| formula | symmetry | method | remark | excess enthalpy over a mechanical mixture of Pmmm Pb₄S₃Se and Pmmm Pb₄Te₃Se [meV per atom] |
|---|---|---|---|---|
| Pb₄Te₂SSe | Pmmm | GGA-PBEsol | doubtful: the cell and its end members may not have kept one structure | 48.89 |